First-principles data

Crystal & Space group & Case & Theory & Remark & Result & expt. \\
\hline
CaCrRh$_{2}$ & No. 123 & pressurized to 12 GPa & hybrid DFT (HSE06) & - & theoretical band-gap energy 0.00 eV & - \\
Mn$_{2}$Fe$_{3}$Pt$_{2}$Ni$_{3}$ & No. 123 & - & DFT (LDA) & doubtful & DOS within ~0.2 eV of E$_{F}$ 1.145 states/eV per atom; spin polarisation near the Fermi level 7.23 %; max. atomic spin moment m$_{s}$ 2.711 μB & - \\
HfNbCSb & No. 164 & - & SOGGA & - & DOS within ~0.2 eV of E$_{F}$ 0.426 states/eV per atom & - \\
Sr3Cu2O5 & Cmmm & - & DFT (r2SCAN) & - & cell volume per atom 13.8 Å3/atom & - \\
Sc$_{4}$MoIr$_{3}$ & No. 139 & - & PET-OMat-S (machine-learned potential) & - & K$_{0}$ 144 GPa & - \\
Ba$_{4}$Au$_{2}$BiP & No. 47 & - & HLE17 & doubtful & hole conductivity effective mass (directional harmonic mean) 0.230 mₑ & - \\
ordered Mg$_{0.25}$Cd$_{0.75}$Te & No. 121 & (110) plane strained biaxially by +1.5% & DFT (r2SCAN) & - & hole conductivity effective mass (directional harmonic mean) 0.286 mₑ; E$_{strained}$ − E$_{unstrained}$ 2.931 meV atom⁻¹; direction-averaged in-plane stress σ$_{ip}$ (positive for tension) 0.974 GPa & - \\
NbCoGe & No. 62 & - & DFT (r2SCAN) & - & lattice parameter a 6.313 Å; lattice constant b 3.727 Å; cell parameter along the c axis 7.098 Å; calculated density 8.928 g/cm^3; average nearest-neighbor distance 2.441 Å; shortest Co–neighbor distance in the first coordination shell 2.334 Å & - \\
As$_{2}$O$_{5}$ & No. 194 & - & revM06 & - & theoretical band-gap energy 5.26 eV & - \\
Ag$_{3}$NbS$_{3}$Se & No. 160 & - & M06-SX & - & theoretical E$_{g}$ (direct) 3.246 eV; hole conductivity effective mass (directional harmonic mean) 0.681 mₑ & - \\
Sr$_{2}$Pd$_{3}$ZnGe$_{4}$ & No. 115 & ε_[001] = +1%, uniaxial & hybrid DFT (HSE06) & - & theoretical band-gap energy 0.00 eV & - \\
MnFePtNi & No. 44 & - & DFT (r2SCAN) & doubtful: it relaxed to a cell whose proportions differ from the given one's by over 8% & magnetization M 0.00 μB/atom & - \\
HfTi$_{2}$Al$_{2}$N$_{5}$ & No. 166 & - & PET-OMat-S (machine-learned potential) & - & cell volume per atom 9.7 Å3/atom & - \\
ordered Ga$_{0.625}$Al$_{0.375}$Se$_{0.625}$S$_{0.375}$ & No. 156 & - & HSE06+D3(BJ) & - & theoretical band-gap energy 1.76 eV & - \\
Mg4Zn2STe5 & P3m1 & on the lattice of Mg4Sn2STe5 & optB88-vdW & - & theoretical band-gap energy 0.00 eV & - \\
MgK2SiTeSe3 & Cm & on the lattice of MgTl2SiTeSe3 & PBEsol+SOC & - & theoretical band-gap energy 2.07 eV & - \\
ordered InP$_{0.5}$As$_{0.5}$ & No. 164 & P$\bar{3}$m1-type order, 25% pairs of dissimilar atoms & DFT (r2SCAN) & - & cell volume per atom 22.2 Å3/atom & - \\
TiW2Al5 & P4/mmm & -0.5% uniaxial strain along [110] & EAM (force field) & - & cell volume per atom 17.0 Å3/atom & - \\
Sn$_{5}$Pb$_{3}$Si$_{2}$ & No. 44 & (010) plane strained biaxially by -4.5% & DFT-PBEsol & - & cell volume per atom 31.9 Å3/atom & - \\
Hg$_{5}$BeSe$_{5}$Te & No. 25 & - & GAM & - & enthalpy of formation -0.01 eV atom⁻¹ & - \\
ordered Sn$_{0.5}$Ge$_{0.5}$Se$_{0.5}$Te$_{0.5}$ & No. 6 & (001) plane strained biaxially by +3% & rev-vdW-DF2 & - & cell volume per atom 29.1 Å3/atom & - \\
VTiPtSe6 & P3m1 & - & rev-vdW-DF2 & - & cell volume per atom 21.1 Å3/atom & - \\
CuZn$_{2}$AlTe$_{4}$ & No. 40 & - & DFT-PBEsol & - & hole conductivity effective mass (directional harmonic mean) 0.207 mₑ; energy per atom referenced to the I$\bar{4}$2m atomic arrangement 12.03 meV atom⁻¹ & - \\
SnO & No. 64 & - & HSE06+D3 & - & theoretical band-gap energy 2.12 eV & SnO (P4/nmm): band gap 0.7 eV \\